Task: estimate the WC result for NiCu8 (space group I4/mmm).
Answer: calculated energy gap 0.0 eV

Q: What does HSE06+D3(BJ) give for Ga6S6Te2Se (space group C2/m)?
A: The calculated energy gap is 0.0 eV.

Q: What does HSE06 give for the (101̄1) face of Ag₂CuAl₂ (space group R3̄m) (4.9 Å film)?
A: The calculated energy gap is 0.0 eV.

Task: estimate the HSE06 result for the (101) surface of TaPd5Al4 (space group P4/mmm) (5.8 Å film).
Answer: calculated energy gap 0.0 eV

Task: estimate the HISS+SOC result for the (010) face of BiIn₃S₆ (space group P2₁/m) (5.8 Å film).
Answer: calculated energy gap 1.8 eV

Task: estimate the PBEsol result for Y₃Co₂ (space group P3̄m1).
Answer: calculated energy gap 0.0 eV

Q: What does PBEsol give for Pt₅AgZn₆ (space group Cmmm)?
A: The calculated energy gap is 0.0 eV.

Task: estimate the HSE06 result for ZrNbRuC (space group P6̄m2).
Answer: calculated energy gap 0.0 eV